Simulation summary

With ωB97X-D3(BJ), we obtain for gaseous Ge(vinyl)3⁻ (singlet, anion of: trivinylgermanium) a ZPE of 3.392 eV.
Calculations on gaseous IrH(PF3)⁻ (doublet, anion of: hydrido(trifluorophosphine)iridium) with ωB97X-D3(BJ) yield a ZPE of 0.437 eV, a minimum harmonic frequency ω_min of 122 1/cm and a highest harmonic frequency ω_max of 1771 1/cm.
Calculations on gaseous IrMe(CO)2⁺ (doublet, cation of: dicarbonyl(methyl)iridium) with ωB97X-D3(BJ) yield a ZPE of 1.460 eV.
With ωB97X-D3(BJ), we obtain for gaseous Ni(C2H4)(CO)⁻ (doublet, anion of: carbonyl(ethylene)nickel) a ZPE of 1.589 eV.
Calculations on gaseous MnH2⁺ (quintet, rearranged, cation of: manganese dihydride) with ωB97X-D3(BJ) yield a ZPE of 0.343 eV.
Calculations on gaseous Li(allyl)⁻ (doublet, anion of: (allyl)lithium) with ωB97X-D3(BJ) (remark: more diffuse functions might bind the anion more) yield a ZPE of 1.861 eV.
Calculations on gaseous CH3CCl3 (name: 1,1,1-trichloroethane) with ωB97X-D3(BJ) yield a ZPE of 1.310 eV, a minimum harmonic frequency ω_min of 246 1/cm and a highest harmonic frequency ω_max of 3181 1/cm.
Calculations on gaseous B(SH)3⁻ (doublet, anion of: tris(sulfanyl)borane) with ωB97X-D3(BJ) (remark: the ion is at best metastable) yield a ZPE of 0.850 eV, a minimum harmonic frequency ω_min of 152 1/cm and a highest harmonic frequency ω_max of 2743 1/cm.
Calculations on gaseous RhClBr2⁺ (quartet, cation of: dibromochlororhodium) with ωB97X-D3(BJ) (remark: a ground state's spin is unsure; the ion may have a lower form) yield a ZPE of 0.086 eV.
With ωB97X-D3(BJ), we obtain for gaseous HfCpH3 (name: (cyclopentadienyl)trihydridohafnium) a ZPE of 2.793 eV.
With ωB97X-D3(BJ), we obtain for gaseous V(OMe)3⁻ (quartet, anion of: trimethoxovanadium) a ZPE of 3.289 eV.
With ωB97X-D3(BJ), we obtain for gaseous MoCl2(CO)⁻ (quartet, anion of: carbonyldichloromolybdenum) a ZPE of 0.254 eV, a minimum harmonic frequency ω_min of 63 1/cm and a highest harmonic frequency ω_max of 1896 1/cm.
With ωB97X-D3(BJ), we obtain for gaseous TeOF3⁻ (singlet, anion of: trifluorooxotellurium) a ZPE of 0.225 eV, a minimum harmonic frequency ω_min of 152 1/cm and a highest harmonic frequency ω_max of 919 1/cm.
Calculations on gaseous IrO2(OH)2⁺ (singlet, cation of: dihydroxodioxoiridium) with ωB97X-D3(BJ) yield a ZPE of 0.991 eV, a minimum harmonic frequency ω_min of 228 1/cm and a highest harmonic frequency ω_max of 3720 1/cm.
Calculations on gaseous V(OH)2⁺ (triplet, cation of: dihydroxovanadium) with ωB97X-D3(BJ) yield a ZPE of 0.720 eV, a minimum harmonic frequency ω_min of 55 1/cm and a highest harmonic frequency ω_max of 3885 1/cm.
With ωB97X-D3(BJ), we obtain for gaseous Fe(O2CH)2⁺ (sextet, cation of: bis(formato)iron) a ZPE of 1.316 eV.
Calculations on gaseous LuH2⁺ (singlet, cation of: lutetium dihydride) with ωB97X-D3(BJ) yield a ZPE of 0.252 eV.
With ωB97X-D3(BJ), we obtain for gaseous In(CH2SiMe3)Cl2 (name: dichloro(trimethylsilylmethyl)indium) a ZPE of 3.832 eV.
With ωB97X-D3(BJ), we obtain for gaseous SnCl2(NCMe)⁺ (doublet, cation of: (acetonitrile)dichlorotin) a ZPE of 1.346 eV.
Calculations on gaseous WHF⁺ (quartet, cation of: fluorohydridotungsten) with ωB97X-D3(BJ) yield a ZPE of 0.213 eV.
With ωB97X-D3(BJ), we obtain for gaseous GeBrI3⁺ (doublet, rearranged, cation of: bromotriiodogermane) a ZPE of 0.093 eV, a minimum harmonic frequency ω_min of 51 1/cm and a highest harmonic frequency ω_max of 375 1/cm.
Calculations on gaseous CHF2CHF2⁺ (doublet, cation of: 1,1,2,2-tetrafluoroethane) with ωB97X-D3(BJ) yield a ZPE of 1.191 eV, a minimum harmonic frequency ω_min of 41 1/cm and a highest harmonic frequency ω_max of 3117 1/cm.
With ωB97X-D3(BJ), we obtain for gaseous CH2FCHF⁻ (singlet, in loosely held pieces, anion of: 1,2-difluoroethyl radical) a ZPE of 1.196 eV, a minimum harmonic frequency ω_min of 88 1/cm and a highest harmonic frequency ω_max of 3222 1/cm.
With ωB97X-D3(BJ), we obtain for gaseous HfF⁻ (triplet, anion of: hafnium monofluoride) (remark: more diffuse functions might bind the anion more; the ion is at best metastable) a ZPE of 0.033 eV and a vibrational constant ωe of 539 1/cm.